| Crystal | Case | Functional | Remark | Result |
|---|---|---|---|---|
| gaseous AlCl3(py) | name: trichloro(pyridine)aluminium | r2SCAN-D4//ωB97X-D3(BJ) | not checked against measurements | vertical ionization potential 9.72 eV; first adiabatic ionization energy 9.53 eV; electron affinity at the fixed neutral geometry 0.97 eV; adiabatic electron affinity 1.49 eV; vertical electron detachment energy of the anion 1.75 eV |
| gaseous HNEt2 | name: diethylamine | ωB97M-V//ωB97X-D3(BJ) | - | vertical ionization potential 8.69 eV; first adiabatic ionization energy 7.95 eV |
| gaseous AlMe2(tBu) | name: (tert-butyl)dimethylaluminium | B2GP-PLYP-D3(BJ)//ωB97X-D3(BJ) | - | vertical ionization potential 8.48 eV; first adiabatic ionization energy 7.64 eV |
| gaseous Al(NH2)2 | name: diamidoaluminium | B2GP-PLYP-D3(BJ)//ωB97X-D3(BJ) | not checked against measurements | vertical ionization potential 7.73 eV; first adiabatic ionization energy 6.61 eV; electron affinity at the fixed neutral geometry 0.65 eV; adiabatic electron affinity 0.95 eV; vertical electron detachment energy of the anion 1.24 eV |
| gaseous ZnFI | name: fluoroiodozinc | CCSD(T)//ωB97X-D3(BJ) | - | vertical ionization potential 10.22 eV |
| gaseous ReO2F | name: fluorodioxorhenium | PBE0-D3(BJ)//ωB97X-D3(BJ) | not checked against measurements | vertical ionization potential 10.28 eV; first adiabatic ionization energy 10.10 eV; electron affinity at the fixed neutral geometry 1.90 eV; adiabatic electron affinity 2.19 eV; vertical electron detachment energy of the anion 2.55 eV |
| gaseous BH3(PH3) | name: trihydrido(phosphine)boron | PBE0-D3(BJ)//ωB97X-D3(BJ) | not checked against measurements | vertical ionization potential 10.98 eV; first adiabatic ionization energy 9.36 eV |
| gaseous CF3Br | name: bromotrifluoromethane | CCSD(T)//ωB97X-D3(BJ) | - | vertical ionization potential 11.83 eV |